Calculated properties

2H-MoS2 [P63/mmc], Ta on Mo's site next to a vacancy of S, 2H polytype, at the measured lattice, charge -1, atom: S with 2 Mo at 2.38 Å and 1 Ta at 2.41 Å, 2.4 Å from the defect
functional: PBEsol ΔSCF on r²SCAN geometries
remark: such values missed their lab check, which had only other elements
core-level S 2p binding-energy shift (relative to the perfect crystal): -0.67 eV

monoclinic HfO2 [P21/c], S on O's site next to Ta on Hf's site, charge +1, on the O site with 3 Hf at 2.04 to 2.14 Å, atom: S with 1 Ta at 2.32 Å, 4 Hf at 2.40 to 3.21 Å and 8 O at 2.64 to 2.99 Å, part of the defect
functional: r²SCAN ΔSCF
remark: such values missed their lab check, which had only other elements
core-level S 2p binding-energy shift (relative to S on O's site at charge 0): 0.48 eV
initial-state part of the S 2p shift (relative to S on O's site at charge 0): 0.56 eV
final-state (screening) part of the S 2p shift (relative to S on O's site at charge 0): -0.08 eV

tungstenite (WS₂) [P6₃/mmc, no. 194], complex of an interstitial H atom and Mo replacing W (Hᵢ–Mo_W), 2H polytype, at the measured lattice, charge -1, atom: S with 1 H at 1.45 Å, 2 W at 2.42 to 2.43 Å and 1 Mo at 2.73 Å, 1.4 Å from the defect
functional: r²SCAN ΔSCF
remark: such values missed their lab check, which had only other elements
core-level S 2p binding-energy shift (relative to the perfect crystal): -0.14 eV
initial-state part of the S 2p shift (relative to the perfect crystal): -0.18 eV
final-state (screening) part of the S 2p shift (relative to the perfect crystal): 0.04 eV

diamond (C), complex of a substitutional S atom and a substitutional Al atom (S_C–Al_C), charge -1, atom: S with 3 C at 1.72 to 1.75 Å and 1 Al at 1.99 Å, part of the defect
functional: PBEsol ΔSCF on r²SCAN geometries
remark: such values missed their lab check, which had only other elements; one k-point can split like atoms by about 0.3 eV
core-level S 2p binding-energy shift (relative to S on C's site at charge +2): -7.18 eV

β-Ga2O3 [C2/m], Be on Ga's site next to S on O's site, charge -1, on the Ga site with 4 O at 1.84 to 1.87 Å and the O site with 3 Ga at 1.84 to 1.94 Å, atom: S with 1 Be at 2.13 Å and 2 Ga at 2.25 to 2.26 Å, part of the defect
functional: PBEsol ΔSCF on r²SCAN geometries
remark: such values missed their lab check, which had only other elements
core-level S 2p binding-energy shift (relative to S on O's site at charge 0): -0.97 eV

diamond-cubic Ge [Fd-3m], Bi on Ge's site next to S on Ge's site, at the measured lattice, charge -1, atom: S with 3 Ge at 2.27 to 2.84 Å, part of the defect
functional: PBEsol ΔSCF on r²SCAN geometries
remark: such values missed their lab check, which had only other elements; one k-point can split like atoms by about 0.3 eV; less sure, as charge may have moved towards the hole
core-level S 2p binding-energy shift (relative to S on Ge's site at charge 0): -0.91 eV

zinc-blende ZnS [F-43m, no. 216], Cu replacing Zn (Cu_Zn), charge -1, atom: S with 3 Zn at 2.30 Å and 1 Cu at 2.31 Å, 2.3 Å from the defect
functional: r²SCAN ΔSCF
remark: such values missed their lab check, which had only other elements
core-level S 2p binding-energy shift (relative to the perfect crystal): -0.71 eV
initial-state part of the S 2p shift (relative to the perfect crystal): -0.71 eV
final-state (screening) part of the S 2p shift (relative to the perfect crystal): 0.00 eV

zinc-blende GaAs [F-43m], S on As's site next to Si on As's site, charge 0, atom: S with 4 Ga at 2.46 to 2.54 Å, part of the defect
functional: HSE06 ΔSCF on r²SCAN geometries
remark: such values missed their lab check, which had only other elements; one k-point can split like atoms by about 0.3 eV
core-level S 2p binding-energy shift (relative to S on As's site at charge +1): -0.28 eV

amorphous HfO₂ on single-layer WS₂, S atom (bonded to 3 W at 2.36 to 2.38 Å; 3.2 Å from the defect's centre; 1.4 Å into the monolayer WS2 from the other interface) at an S vacancy (charge -1; spin moment 1 μB; 1.5 Å into the monolayer WS2 from the interface) in a stack
functional: HSE06 ΔSCF on HSE06+D3(BJ) geometries
remark: atoms' shifts narrowly missed their lab check; one small model of the interface; the mean of any spin-split line
core-level S 2p binding-energy shift (relative to the same atom without the defect): -0.57 eV